Calculated properties

Compound	Case	Theory	Remark	Size of its energy difference between the two domains [eV]
Al in place of Hf at the head-to-tail 90° domain wall on (011) in polar orthorhombic (Pca21) HfO2	a twin that exchanges b and c, by the operation (a,c,b), charge -1, defect at (0, 0, 0) of the non-polar parent's cell, one defect per 74 Å² of wall	HSE06 on r2SCAN+rVV10 geometries	not checked against measurements; the periodic cell distorts the wall's potential step; uncorrected for its images' field, which can attract the wall	0.001
V_O point defect at the 180° DW on (010) in o-Hf0.5Zr0.5O2 (Pca2_1)	with the tetragonal pattern kept and the polar layers in register, cations ordered in planes that alternate along c, at +1% biaxial strain across the polar axis, charge +2, defect at (0.25, 0.75, 0.25) of the non-polar parent's cell, 3-fold O site, one defect per 53 Å² of wall	r2SCAN on r2SCAN+rVV10 geometries	not checked against measurements; the periodic cell distorts the wall's potential step; uncorrected for its images' field, which can attract the wall	0.023
Y_Hf–V_O defect pair at a 90° head-to-tail domain wall on the (011) plane of ferroelectric HfO2 (Pca21)	a twin that exchanges b and c, by the operation (a,c,b), charge +1, defect at (0, 0, 0) and (0.25, -0.25, -0.25) of the non-polar parent's cell, 3-fold O site, one defect per 74 Å² of wall	LDA on r2SCAN+rVV10 geometries	not checked against measurements; the periodic cell distorts the wall's potential step; uncorrected for its images' field, which can attract the wall	0.000
Y substituting for Hf paired with an O vacancy at the 180° domain wall on (010) in polar orthorhombic (Pca2₁) Hf0.5Zr0.5O2	with the tetragonal pattern reversed and the polar layers in register, which is locally Pbca, cations ordered in planes that alternate along c, charge +1, defect at (0, 0, 0) and (-0.25, -0.25, 0.25) of the non-polar parent's cell, 3-fold O site, one defect per 53 Å² of wall	PBEsol on r2SCAN+rVV10 geometries	not checked against measurements; uncorrected for its images' field, which can attract the wall; the defect changes its form as the wall passes	0.000
La substituting for Hf paired with an O vacancy at the 180° domain wall on (100) in polar orthorhombic (Pca2₁) HfO2	tetragonal distortion in phase across the boundary, polar layers not offset, net charge +1, pair at nonpolar parent coordinates (0, 0, 0) and (0.25, -0.25, -0.25), O site of coordination number 3, 51 Å² of boundary per pair	LDA on r2SCAN+rVV10 geometries	not checked against measurements; uncorrected for its images' field, which can attract the wall	0.866
Al substituting for Hf paired with an O vacancy at the 180° domain wall on (110) in polar orthorhombic (Pca2₁) Hf0.5Zr0.5O2	tetragonal mode changes sign, polar-layer registry maintained, [001] cation ordering in alternating layers, defect charge +1, coordinates (0, 0, 0) and (0.25, -0.25, -0.25) referred to the paraelectric parent cell, 3-fold coordinated oxygen position, one complex in 74 Å² of wall	r2SCAN+rVV10	not checked against measurements; uncorrected for its images' field, which can attract the wall; the defect changes its form as the wall passes	0.614